Calculated properties

HSE06 on r2SCAN+rVV10 geometries run on α-PbO₂-phase TiO₂ with 1 W on the Ti sublattice and 2 N on the O sublattice per 8-f.u. supercell, lowest in energy of the arrangements tried, cell shape and volume relaxed (remark: the same calculation in r2SCAN+rVV10 missed its lab check; these methods wrongly put other TiO2 phases below rutile; the α-PbO2-type cell's phonons weren't tested) finished: ΔE vs. rutile = 5.2 meV per formula unit
optB88-vdW//rev-vdW-DF2 run on Pt(111) with adsorbed CH₃CH₂C (remark: the same calculation in rev-vdW-DF2 missed its lab check) finished: formation energy referenced to gas-phase CH₄ and H₂ = 1.33 eV
ωB97M-V//ωB97X-D3(BJ) run on gas-phase dissociative ionization e⁻ + GeMe3(CH2Ph) → GeMe3 + CH2Ph⁺ + 2 e⁻ (remark: not checked against measurements) finished: thermodynamic energy threshold E_thr at 0 K = 10.15 eV
LAK on r2SCAN geometries run on amorphous In-Ga-Zn oxide (In:Ga:Zn = 3:2:1), O atom (bonded to 2 In and 2 Ga; 3.98 Å from the defect) at an O vacancy holding one H (charge -1; as H on metal; the missing O was bonded to 3 In and 1 Ga; nearest metals Ga at 1.6 Å, In at 1.7 Å, In at 2.3 Å, In at 2.5 Å and Ga at 3.7 Å) (remark: such values missed their lab check; a learned potential made the glass; it may ionize in a larger cell; metals trap two of the electrons, and in HSE06 such forms are almost never as stable as charge +1) finished: ¹⁷O C_Q = 2.58 MHz